Calculated properties

With DFT (PBEsol), we obtain for Y2GaAl4Si in Amm2 an enthalpy of formation of -0.49 eV atom⁻¹. Calculations on MgCdZnHgS4 in I-4, tetragonal with DFT (LDA) (remark: doubtful: it includes the strain energy of another functional's geometry) yield an enthalpy of formation of -0.86 eV atom⁻¹. Calculations on Ba2Au3Pb4As in P-4m2 with DFT (PBEsol) yield an enthalpy of formation of -0.43 eV atom⁻¹. With hybrid DFT (HSE06), we obtain for CsRbPdGe2 (cesium rubidium palladium germanide) in P-6m2, hexagonal an enthalpy of formation of -0.14 eV atom⁻¹.